Computed values

dissociation of adsorbed SiH2I2 into adsorbed SiH2I and I on the Si-terminated C54-TiSi2(111) surface precovered with 10.3 CH3/nm², slab area 1.36 × 10⁻¹⁴ cm² per cell by harmonic transition-state theory on RPBE//rev-vdW-DF2 (remark: the layer has a lower arrangement that the search missed; the surface itself rearranges; counts from the reactant's rearranged layer; may include a further rebuilding of the surface; the barrier may be too low, as DFT didn't follow the whole path) → log10 of the reactive sticking coefficient at 300 °C, neglecting site blocking by the layer -22.3
reaction Ir(C2H4)2(Cp)* → Ir(C2H4)(Cp)* + C2H4* on Ir(211) precovered with 5.5 H per nm², slab area 1.82 × 10⁻¹⁴ cm² per cell by harmonic transition-state theory on r²SCAN+rVV10//rev-vdW-DF2 (remark: the same calculation in rev-vdW-DF2 missed its lab check on clean surfaces' barriers; may be too fast, as any rise to the separated fragments isn't counted) → log10 of the reactive sticking coefficient at 300 °C, neglecting site blocking by the layer 0.0
dissociation of adsorbed MoOCl3 into adsorbed MoOCl2 and Cl on H-precovered Mo(110) (10.7 H atoms per nm²), slab area 1.12 × 10⁻¹⁴ cm² per cell by harmonic transition-state theory on rev-vdW-DF2 (remark: this method missed its lab check on clean surfaces' barriers; the barrier may be too low, as DFT didn't follow the whole path; may be too fast, as any rise to the separated fragments isn't counted) → log10 of the reactive sticking coefficient at 300 °C, neglecting site blocking by the layer 0.0
reaction (CH3)2NNH2* → N(CH3)2* + NH2* on Ru(0001) precovered with 2.9 tmm per nm², 1.02 nm² cell, tmm: trimethylenemethane by harmonic transition-state theory on optB88-vdW//rev-vdW-DF2 (remark: the same calculation in rev-vdW-DF2 missed its lab check on clean surfaces' barriers; any barrier to entering the layer is left out; may be too fast, as any rise to the separated fragments isn't counted) → log10 of the reactive sticking coefficient at 300 °C, neglecting site blocking by the layer -5.0
reaction Rh(acac)(cod)* → Rh(cyclo[CH2CH2CHCHCH2CHCHCH])(acac)* + H* on Rh(211) precovered with 5.6 CH3 per nm², 1.78 nm² cell, acac: acetylacetonate, cod: 1,5-cyclooctadiene by harmonic transition-state theory on RPBE//rev-vdW-DF2 (remark: may be too fast, as any rise to the separated fragments isn't counted) → log10 of the reactive sticking coefficient at 300 °C, neglecting site blocking by the layer -52.8
MoO2Br2* → MoO2Br* + Br* step on Si-terminated t-MoSi2(112) at a N(CH3)2 precoverage of 4.0 nm⁻², slab area 1.24 × 10⁻¹⁴ cm² per cell by harmonic transition-state theory on r²SCAN+rVV10//rev-vdW-DF2 (remark: the same calculation in rev-vdW-DF2 missed its lab check on clean surfaces' barriers; the saddle has no imaginary mode on a rigid slab; the surface itself rearranges; any barrier to entering the layer is left out; may be too fast, as any rise to the separated fragments isn't counted) → log10 of the reactive sticking coefficient at 300 °C, neglecting site blocking by the layer 0.0
the reaction Cu(hfac)2* → Cu(hfac)* + hfac* on Al-terminated θ-CuAl2(001) precovered with 1.6 CH3CH(CH2)CH3 per nm², 1.83 nm² cell, hfac: hexafluoroacetylacetonate by harmonic transition-state theory on rev-vdW-DF2 (remark: this method missed its lab check on clean surfaces' barriers; the layer has a lower arrangement that the search missed; the saddle has no imaginary mode on a rigid slab; the surface itself rearranges; may be too fast, as any rise to the separated fragments isn't counted) → log10 of the reactive sticking coefficient at 300 °C, neglecting site blocking by the layer 0.0
the reaction HBr* → Br* + H* on Al-terminated Al3Ta(110) precovered with 7.2 Br per nm², 1.4 nm² cell by harmonic transition-state theory on RPBE//rev-vdW-DF2 (remark: the layer has a lower arrangement that the search missed; the surface itself rearranges; may include a further rebuilding of the surface; any barrier to entering the layer is left out; the saddle is mainly another motion than the bond's breaking) → log10 of the reactive sticking coefficient at 300 °C, neglecting site blocking by the layer -11.0
reaction Ru(dmbd)(CO)3* → Ru(CH3C(CH2)C(CH2)CH2)(CO)3* + H* on Al-terminated RuAl(100) precovered with 1.9 CH3CH(CH2)CH3 per nm², 1.61 nm² cell, dmbd: 2,3-dimethylbutadiene by harmonic transition-state theory on rev-vdW-DF2 (remark: this method missed its lab check on clean surfaces' barriers; any barrier to entering the layer is left out; DFT didn't follow the whole path; may be too fast, as any rise to the separated fragments isn't counted) → log10 of the reactive sticking coefficient at 300 °C, neglecting site blocking by the layer -5.1
reaction Co(tmeda)Cl2* → CoCl2* + tmeda* on Co/Si-terminated CoSi(100) precovered with 20.5 Co per nm², 1.56 nm² cell, tmeda: tetramethylethylenediamine by harmonic transition-state theory on RPBE//rev-vdW-DF2 (remark: may include the slab's own magnetism; only an estimate, as no saddle converged; may be too fast, as any rise to the separated fragments isn't counted) → log10 of the reactive sticking probability at 300 °C 0.0
the reaction Si3H8* → SiH3SiH2* + SiH3* on Si-terminated Mo3Si(110) precovered with 3.7 N(CH3)2 per nm², 1.35 nm² cell by harmonic transition-state theory on rev-vdW-DF2 (remark: this method missed its lab check on clean surfaces' barriers; the layer rearranges into a higher form than its reference, and a lower one may exist; the search may have missed a lower arrangement of the layer) → log10 of the reactive sticking coefficient at 300 °C, neglecting site blocking by the layer 0.0
reaction Al(N(CH3)2)2(CH3)* → Al(N(CH3)2)(CH3)* + N(CH3)2* on Al-terminated Al3Ti(110) precovered with 8.6 C per nm², slab area 1.4 × 10⁻¹⁴ cm² per cell by harmonic transition-state theory on RPBE//rev-vdW-DF2 (remark: the layer has a lower arrangement that the search missed; the surface itself rearranges; counts from the reactant's rearranged layer; may include a further rebuilding of the surface; any barrier to entering the layer is left out) → log10 of the reactive sticking coefficient at 300 °C, neglecting site blocking by the layer 0.0
the reaction SiH2Cl2* → SiH2Cl* + Cl* on Ni/Si-terminated NiSi(111) precovered with 1.9 Me-amd per nm², 1.54 nm² cell, Me-amd: N,N'-dimethylacetamidinate by harmonic transition-state theory on rev-vdW-DF2 (remark: this method missed its lab check on clean surfaces' barriers; the search may have missed a lower arrangement of the layer; getting through the layer probably has a higher barrier; an earlier saddle may be higher) → log10 of the reactive sticking coefficient at 300 °C, neglecting site blocking by the layer -0.1
surface reaction AlCl3(ads) → AlCl2(ads) + Cl(ads) on Al/Rh-terminated RhAl(110) initially covered with 11.9 F adatoms per nm², slab area 1.01 × 10⁻¹⁴ cm² per cell by harmonic transition-state theory on rev-vdW-DF2 (remark: this method missed its lab check on clean surfaces' barriers; the surface itself rearranges; counts from the reactant's rearranged layer; may include a further rebuilding of the surface; any barrier to entering the layer is left out; may be too fast, as any rise to the separated fragments isn't counted) → log10 of the reactive sticking coefficient at 300 °C, neglecting site blocking by the layer 0.0
the reaction Al(CH3)2Cl* → Al(CH3)2* + Cl* on Al/Ni-terminated NiAl(110) precovered with 7.5 CH3 per nm², 0.94 nm² cell by harmonic transition-state theory on r²SCAN+rVV10//rev-vdW-DF2 (remark: the same calculation in rev-vdW-DF2 missed its lab check on clean surfaces' barriers; the layer has a lower arrangement that the search missed; the barrier may be far too high, as the path may not begin at the reactant's lowest pose; the layer rearranges into a higher form than its reference, and a lower one may exist; any barrier to entering the layer is left out) → log10 of the reactive sticking coefficient at 300 °C, neglecting site blocking by the layer -9.1
the reaction Si2H6* → 2 SiH3* on Si-terminated tetragonal WSi2(112) precovered with 14.5 Si per nm², 1.24 nm² cell by harmonic transition-state theory on rev-vdW-DF2 (remark: this method missed its lab check on clean surfaces' barriers; the layer rearranges into a lower form than its reference; the search may have missed a lower arrangement of the layer) → log10 of the reactive sticking probability at 300 °C -7.0